DFT results

formula & space group & theory & density of states within about 0.2 eV of the Fermi level [states/eV per atom] & spin polarisation near the Fermi level [%] & largest spin moment on one atom [μB] \\
\hline
MgNi$_{5}$ & #65 & HSE06 & 0.326 & -35.89 & 0.863 \\